We ran HISS on a hydrogen interstitial next to hafnium-site tin in baddeleyite-type HfO2 (net magnetization 0 μB (q = +1), 1 μB (q = 0)) (remark: one charge is never the lowest (negative U); this method missed its lab check) and found that its charge-state transition level (+1/0) referenced to the VBM is 5.21 eV and its donor ionization energy (+1/0) is 1.37 eV.

When the reaction Y-O-H* + Ti(OMe)4 → Y-O-Ti(OMe)3* + MeOH (next cycle's ligand exchange; following O-H* + YCp3 → O-Y(C5H5)2* + CpH and then O-Y(C5H5)2* + H2O → O-Y(C5H5)(OH)* + CpH and then O-Y(C5H5)(OH)* + H2O → O-Y(OH)2* + CpH; the grafted Y is bonded to three O and one OH of the surface) on low-cristobalite SiO2(101) carrying 4.9 single (Q³) SiOH groups per 100 Å² (A_cell = 1.63 nm²) is calculated with r²SCAN+rVV10 (remark: a surface group had already gained or lost an atom, unlike in the equation; the reference surface relaxed to a lower form; the starting fragment isn't quite the equation's), the zero-point vibrational energy (ZPVE) correction to the barrier from the adsorbed state is -0.09 eV, the ZPE correction to the TS energy (relative to separated reactants) is -0.01 eV, the ZPE(adsorbed pre-reaction complex) − ZPE(separated reactants) is 0.07 eV and the ΔE_ZPE of reaction, separated products minus separated reactants is 0.04 eV.